W2Mo2Se7Te in P3m1 (-1.5% biaxial strain in the (0001) plane) was studied in PBE+D3(BJ), where its harmonic average of the effective mass of holes over crystal directions equals 1.750 m_e, its strain energy per atom equals 6.666 meV/atom and its average in-plane normal stress (+ tensile, − compressive) equals -3.485 GPa. Within DFT-r2SCAN, Al3InN4 in I4/mmm, tetragonal (remark: doubtful) is found to have a harmonic average of the effective mass of holes over crystal directions of 0.469 m_e. HfS8Zr3 in I-42m, tetragonal was studied in revPBE, where its harmonic average of the effective mass of holes over crystal directions equals 0.476 m_e. NbO4Sc in Cmc21, orthorhombic was studied in DFT-PBE (remark: doubtful), where its harmonic average of the effective mass of holes over crystal directions equals 1.706 m_e. Within WC, cubic perovskite CsF3Pb is found to have a harmonic average of the effective mass of holes over crystal directions of 0.333 m_e. Within PBE+D3(BJ), GaInSSe in P-6m2, hexagonal (remark: doubtful) is found to have a harmonic average of the effective mass of holes over crystal directions of 0.386 m_e. FeNbSb half-Heusler was studied in DFT-r2SCAN, where its harmonic average of the effective mass of holes over crystal directions equals 0.922 m_e, its G_Hill equals 88.80 GPa, its E_VRH equals 228.8 GPa, its C11 equals 342.2 GPa and its C12 equals 98.55 GPa. GaN8Y7 in P3m1, trigonal (constrained to the In7GaN8 lattice) was studied in LAK, where its harmonic average of the effective mass of holes over crystal directions equals 2.373 m_e. Bi2SeTe2 in R3m, rhombohedral (-1.6% [1-100] uniaxial strain) was studied in PBE+D3(BJ), where its harmonic average of the effective mass of holes over crystal directions equals 0.099 m_e, its strain energy per atom equals 1.305 meV/atom and its uniaxial stress (tension positive) equals -0.814 GPa. Within DFT-PBE, AlInN2 in P3m1, trigonal is found to have a harmonic average of the effective mass of holes over crystal directions of 0.425 m_e. Al3InO6 in R-3, rhombohedral was studied in DFT-r2SCAN, where its harmonic average of the effective mass of holes over crystal directions equals 1.960 m_e, its G_Hill equals 114.9 GPa, its E_VRH equals 287.9 GPa, its C11 equals 433.3 GPa and its C12 equals 143.5 GPa. HfO6Sr2Zr in P4/mcc, tetragonal was studied in PW91 (remark: doubtful), where its harmonic average of the effective mass of holes over crystal directions equals 2.708 m_e.